DFT results

Ba2Cu2AsP in P-6m2 / DFT (r2SCAN) / interband imaginary permittivity ε″ at 3 eV: 8.8 / interband imaginary permittivity ε″ at 5 eV: 6.8
tetragonal Al4Cu3GaLa2 in P-4m2, tetragonal / DFT (r2SCAN) / interband imaginary permittivity ε″ at 0.5 eV: 58 / interband imaginary permittivity ε″ at 0.75 eV: 30 / interband imaginary permittivity ε″ at 1 eV: 22 / interband imaginary permittivity ε″ at 1.25 eV: 20 / interband imaginary permittivity ε″ at 1.5 eV: 19 / interband imaginary permittivity ε″ at 2 eV: 21
TbPt2Sn in P63/mmc / DFT (r2SCAN) / interband imaginary permittivity ε″ at 0.5 eV: 36 / interband imaginary permittivity ε″ at 0.75 eV: 23 / interband imaginary permittivity ε″ at 1 eV: 38 / interband imaginary permittivity ε″ at 1.25 eV: 25 / interband imaginary permittivity ε″ at 1.5 eV: 15 / interband imaginary permittivity ε″ at 2 eV: 10
cubic AmIrO6Ra2 in Fm-3m, cubic / DFT (r2SCAN) / interband imaginary permittivity ε″ at 0.5 eV: 51 / interband imaginary permittivity ε″ at 0.75 eV: 35 / interband imaginary permittivity ε″ at 1 eV: 12 / interband imaginary permittivity ε″ at 1.25 eV: 3.9 / interband imaginary permittivity ε″ at 1.5 eV: 0.94 / interband imaginary permittivity ε″ at 2 eV: 0.10
orthorhombic GaInMgY in Pmmm, orthorhombic / DFT (r2SCAN) / interband imaginary permittivity ε″ at 3 eV: 10 / interband imaginary permittivity ε″ at 5 eV: 8.2
cubic CoFeTi2 in Fm-3m, cubic / DFT (r2SCAN) / interband imaginary permittivity ε″ at 3 eV: 23 / interband imaginary permittivity ε″ at 5 eV: 11
SrCaSn6 in P4/mmm / DFT (r2SCAN) / interband imaginary permittivity ε″ at 3 eV: 5.7 / interband imaginary permittivity ε″ at 5 eV: 5.0
tetragonal Mg4TiZn5 in P4/mmm, tetragonal / DFT (r2SCAN) / interband imaginary permittivity ε″ at 3 eV: 14 / interband imaginary permittivity ε″ at 5 eV: 2.9
orthorhombic Ag4LaSr in Immm, orthorhombic / DFT (r2SCAN) / interband imaginary permittivity ε″ at 0.5 eV: 74 / interband imaginary permittivity ε″ at 0.75 eV: 39 / interband imaginary permittivity ε″ at 1 eV: 25 / interband imaginary permittivity ε″ at 1.25 eV: 19 / interband imaginary permittivity ε″ at 1.5 eV: 18 / interband imaginary permittivity ε″ at 2 eV: 9.7
tetragonal NSc2ZnZr in P4/mmm, tetragonal / DFT (r2SCAN) / interband imaginary permittivity ε″ at 3 eV: 12 / interband imaginary permittivity ε″ at 5 eV: 5.9
BaAu2Sn2 in I4/mmm / DFT (r2SCAN) / interband imaginary permittivity ε″ at 0.5 eV: 28 / interband imaginary permittivity ε″ at 0.75 eV: 23 / interband imaginary permittivity ε″ at 1 eV: 30 / interband imaginary permittivity ε″ at 1.25 eV: 20 / interband imaginary permittivity ε″ at 1.5 eV: 16 / interband imaginary permittivity ε″ at 2 eV: 12
orthorhombic CaPPd2 in Pnma, orthorhombic / DFT (r2SCAN) / interband imaginary permittivity ε″ at 3 eV: 12 / interband imaginary permittivity ε″ at 5 eV: 6.1
tetragonal BaIn3Pd in I4mm, tetragonal / DFT (r2SCAN) / interband imaginary permittivity ε″ at 0.5 eV: 32 / interband imaginary permittivity ε″ at 0.75 eV: 32 / interband imaginary permittivity ε″ at 1 eV: 40 / interband imaginary permittivity ε″ at 1.25 eV: 32 / interband imaginary permittivity ε″ at 1.5 eV: 28 / interband imaginary permittivity ε″ at 2 eV: 11
orthorhombic Ca2GaNiRh in Imm2, orthorhombic / DFT (r2SCAN) / interband imaginary permittivity ε″ at 3 eV: 9.6 / interband imaginary permittivity ε″ at 5 eV: 4.0
MgAgGa2 in P4/mmm / DFT (r2SCAN) / interband imaginary permittivity ε″ at 3 eV: 11 / interband imaginary permittivity ε″ at 5 eV: 2.6
orthorhombic Al2GaPt5 in Pbam, orthorhombic / DFT (r2SCAN) / interband imaginary permittivity ε″ at 3 eV: 13 / interband imaginary permittivity ε″ at 5 eV: 7.4
W7Mo5 in Cmmm / DFT (r2SCAN) / interband imaginary permittivity ε″ at 0.5 eV: 23 / interband imaginary permittivity ε″ at 0.75 eV: 26 / interband imaginary permittivity ε″ at 1 eV: 21 / interband imaginary permittivity ε″ at 1.25 eV: 18 / interband imaginary permittivity ε″ at 1.5 eV: 20 / interband imaginary permittivity ε″ at 2 eV: 29
hexagonal Sc2Si3Zn6 in P-62m, hexagonal / DFT (r2SCAN) / interband imaginary permittivity ε″ at 0.5 eV: 15 / interband imaginary permittivity ε″ at 0.75 eV: 27 / interband imaginary permittivity ε″ at 1 eV: 24 / interband imaginary permittivity ε″ at 1.25 eV: 28 / interband imaginary permittivity ε″ at 1.5 eV: 32 / interband imaginary permittivity ε″ at 2 eV: 31
trigonal AuNb2S4Sn in P-3m1, trigonal / DFT (r2SCAN) / interband imaginary permittivity ε″ at 3 eV: 11 / interband imaginary permittivity ε″ at 5 eV: 12
Ba2Pd8As in Amm2 / DFT (r2SCAN) / interband imaginary permittivity ε″ at 0.5 eV: 39 / interband imaginary permittivity ε″ at 0.75 eV: 35 / interband imaginary permittivity ε″ at 1 eV: 33 / interband imaginary permittivity ε″ at 1.25 eV: 29 / interband imaginary permittivity ε″ at 1.5 eV: 22 / interband imaginary permittivity ε″ at 2 eV: 18
YCoIn4Ga in P4/mmm / DFT (r2SCAN) / interband imaginary permittivity ε″ at 3 eV: 15 / interband imaginary permittivity ε″ at 5 eV: 7.7
orthorhombic Ge3PdTe4 in Imm2, orthorhombic / r2SCAN+rVV10 / interband imaginary permittivity ε″ at 0.5 eV: 92 / interband imaginary permittivity ε″ at 0.75 eV: 79 / interband imaginary permittivity ε″ at 1 eV: 65 / interband imaginary permittivity ε″ at 1.25 eV: 65 / interband imaginary permittivity ε″ at 1.5 eV: 61 / interband imaginary permittivity ε″ at 2 eV: 30
tetragonal Ca2GaGe4Ir3 in P-4m2, tetragonal / DFT (r2SCAN) / interband imaginary permittivity ε″ at 0.5 eV: 80 / interband imaginary permittivity ε″ at 0.75 eV: 45 / interband imaginary permittivity ε″ at 1 eV: 37 / interband imaginary permittivity ε″ at 1.25 eV: 27 / interband imaginary permittivity ε″ at 1.5 eV: 21 / interband imaginary permittivity ε″ at 2 eV: 11
Zr6Al7 in R-3m / DFT (r2SCAN) / interband imaginary permittivity ε″ at 0.5 eV: 69 / interband imaginary permittivity ε″ at 0.75 eV: 51 / interband imaginary permittivity ε″ at 1 eV: 42 / interband imaginary permittivity ε″ at 1.25 eV: 41 / interband imaginary permittivity ε″ at 1.5 eV: 35 / interband imaginary permittivity ε″ at 2 eV: 26